Simulation summary

## Σ9(221)[1-10] STGB in CsCl-type NiAl with W substituted for Ni, 4.06 at/nm² of solute
r2SCAN results
remark: a lower structure may exist
min. W-Ni interatomic distance, d_min: 2.53 Å
min. W-Al interatomic distance, d_min: 2.59 Å
Q_Bader of solute W: -2.26 e
normal expansion relative to the clean grain boundary: 0.21 Å